Computed values

optB86b-vdW+U predicts that Mn2Cl2BrI (Cm) (spins up-up-down) has a largest atomic spin magnetic moment of 4.617 Bohr magnetons and an E − E(FM start) of -0.025 meV per Mn atom. PBEsol+SOC predicts that ZrTaNi₂Si₄ (P4mm) has a mean density of states in a window of roughly ±0.2 eV centred on EF of 0.675 states/eV per atom, a largest atomic spin magnetic moment of 0.147 Bohr magnetons and a largest orbital moment magnitude on any atom of 0.015 Bohr magnetons.